{"formula": "IGZO (InGaZnO4)", "sg": "P2/m, no. 10", "case": "Pt_Ga, Ga and Zn ordered in rows, charge +2, spin 1/2, about C1 symmetry, nucleus: Pt with 5 O at 1.85 to 2.03 Å, part of the defect and with the most spin", "xc": "HSE", "remark": "transition-metal guests' couplings missed their lab check; the orbital term is left out, and may be large", "anisotropic ¹⁹⁵Pt hyperfine coupling constant b (A∥ = a + 2b) [MHz]": -255}
{"formula": "β-Si3N4", "sg": "P63/m", "case": "Pt on Si's site, charge -1, spin 1/2, about C1 symmetry, nucleus: Pt with 4 N at 1.97 to 2.12 Å, part of the defect and with the most spin", "xc": "PBEsol on HSE06 geometries", "remark": "transition-metal guests' couplings missed their lab check; the orbital term is left out, and may be large", "anisotropic ¹⁹⁵Pt hyperfine coupling constant b (A∥ = a + 2b) [MHz]": 285}
{"formula": "diamond cubic Si", "sg": "Fd-3m", "case": "Pt on Si's site next to interstitial O, charge -1, spin 1/2, about Cs symmetry, nucleus: Pt with 4 Si at 2.29 to 2.34 Å, part of the defect and with the most spin", "xc": "HSE", "remark": "transition-metal guests' couplings missed their lab check; sensitive to the k-mesh; rough, as it's sensitive to the k-mesh; the orbital term is left out, and may be large", "anisotropic ¹⁹⁵Pt hyperfine coupling constant b (A∥ = a + 2b) [MHz]": 279}